DFT results

CaAuAgIn in F-43m, neutral In vacancy, 32-atom cell, from the pure elements by optPBE-vdW (remark: doubtful: it includes the strain energy of another functional's geometry) → formation energy E_f 1.25 eV
K4NiO4 in C2/m by DFT (PBEsol) → mean atomic volume 17.4 Å³/atom
CaTi4O8 in No. 166, neutral V(Ti) defect (site 1 of 2), 26-atom cell by SCAN+rVV10 → DOS within ~0.4 eV of EF 0.537 states/eV per atom
Ca5Au2Sn in No. 69, neutral V(Sn) defect, 32-atom cell, from the pure elements by DFT (PBEsol) → formation energy E_f 2.18 eV
Al3GaTeSeS2 in No. 6 by DFT-LDA → mean atomic volume 25.0 Å³/atom
TiSn4S2Se8 in No. 156, neutral S(Se) defect (site 2 of 8), 60-atom cell, from the pure elements by HSE06+D3(BJ) (remark: doubtful: it includes the strain energy of another functional's geometry) → formation energy E_f -0.21 eV
copper(I) dicyanamide in No. 63, Ir(Cu) defect, 16.7% Ir by r2SCAN+D3(BJ)-ATM → total spin moment ms of the cell 2 μB, maximum spin magnetic moment on a single atom 0.914 μB
quartz-type germania, Rh(Ge) defect, 16.7% Rh by DFT (PBEsol) → computed E_gap (HOMO-LUMO) 0.467 eV
Ba3CaAu in No. 166, Na(Ca) defect, 1 in 7 by hybrid DFT (HSE06) → DOS within ~0.4 eV of EF 1.006 states/eV per atom
Ga3N2P in Cmc21, (110) surface, 10.2 Å film by DFT-LDA → computed band gap Eg 1.61 eV
AgCu2PS4 in No. 31, Mn(Cu) defect, 1 in 8 by hybrid DFT (HSE06) → computed max. energy gap near EF 1.099 eV, computed E_gap (HOMO-LUMO) 1.099 eV, total spin moment ms of the cell 4 μB, maximum spin magnetic moment on a single atom 4.246 μB
LaAl3S6 in No. 146 by hybrid DFT (HSE06) → ρ 3.542 g/cm3, average distance from each atom to its closest neighbor 2.410 Å, unit-cell parameter a 6.361 Å, unit-cell parameter c 16.55 Å, La–neighbour distance averaged over the 6 closest atoms 2.910 Å, Al–neighbour distance averaged over the 6 closest atoms 2.432 Å
barium hexafluorostannate in No. 225, (001) facet, 4.5 Å film by hybrid DFT (HSE06) → ionization potential (IP) 10.06 eV
cadmium telluride in No. 61 by HLE17 → computed band gap Eg 1.43 eV; vs measured: CdTe (F-43m): band gap 1.44 eV (298 K)
FeIr2Pt, (100) film, about 8 Å thick, with Mn for the outermost Fe by DFT (PBEsol) → net spin moment 0.91 μ_B/atom
Mn2CoZn in No. 216, (110) facet, 4.0 Å film by DFT (PBEsol) → workfunction 4.21 eV
Hf3SSeTe4 in No. 156 by rVV10 → DOS within ~0.4 eV of EF 0.236 states/eV per atom
Sn2GeSi3N8 in No. 160, neutral V(Si) defect, 28-atom cell by DFT (r2SCAN) → average outward relaxation of the first-neighbor shell around the defect 0.187 Å, largest atomic shift in the host crystal 0.295 Å
Sc5Ge3 in No. 193 by DFT (r2SCAN) → DOS within ~0.4 eV of EF 0.579 states/eV per atom
BaCaZnIn in F-43m by DFT (PBEsol) → heat of formation -0.29 eV per atom
TiNbCAs in No. 164, neutral Nb(As) defect, 32-atom cell by BEEF-vdW → DOS within ~0.4 eV of EF 0.391 states/eV per atom
rocksalt rubidium bromide, S(Br) defect, 1 in 16 by DFT (r2SCAN) → energy of substitution 3.43 eV
chalcopyrite GaAlAs2, (110) facet, 6.0 Å film by DFT (PBEsol) → ionization potential (IP) 5.20 eV
InBiO2 in No. 166, Pb(In) defect, 1 in 7 by OFR2 (remark: doubtful: it includes the strain energy of another functional's geometry) → energy of substitution 1.67 eV
Ti5Mo in No. 2, (001) facet, 6.6 Å film by WC → workfunction 3.61 eV
Zn2NI in No. 62, (001) facet, 11.8 Å film by DFT (PBEsol) → computed band gap Eg 1.97 eV
HfS2Cl2 in No. 12, sheet, 2 layers by vdW-DF3-opt2 → E_vac − E_CBM 4.51 eV
Ca3Mg4Ge4 in No. 12, Al(Ge) defect (6-fold site), 1 in 12 by hybrid DFT (HSE06) → DOS within ~0.4 eV of EF 0.156 states/eV per atom
scandium oxyiodide in No. 12, sheet, 1 layer by HSE06+D3 → average distance from each atom to its closest neighbor 2.406 Å, vertical distance between the top and bottom atoms 6.449 Å, unit-cell parameter a 3.855 Å, unit-cell edge length b 7.195 Å
CrPd3Cu3, (0001) film, about 11 Å thick (on the ordered crystal's own axes), with V for the outermost Cr by DFT (PBEsol) → computed band gap Eg 0.00 eV
AuCu2Zn in No. 139, (100) facet, 7.5 Å film by DFT-LDA (remark: doubtful: the k-mesh, or the interpolation on it, may be too coarse) → DOS within ~0.2 eV of EF 0.296 states/eV per atom
BaIrGe in P213, (001) surface, 6.7 Å film by r2SCAN+D3(BJ)-ATM → surface energy σ 0.95 J/m^2